Calculated properties

| Crystal | Symmetry | Case | Functional | Result |
|---|---|---|---|---|
| Ba<sub>2</sub>MnFeO<sub>6</sub> | Amm2, No. 38 | gap: HSE06, wavelength: 589, thickness: 500 | r2SCAN+U with independent particles and HSE06's gap, at long wavelengths | zero-frequency IPA refractive index n(0) 2.53; static birefringence Δn (IPA) 0.243 |
| Ti Σ7(21-30) with B and Ni | - | - | PBE | grain boundary energy (GBE) -0.050 J m-2; ideal work of adhesion 3.41 J m-2 |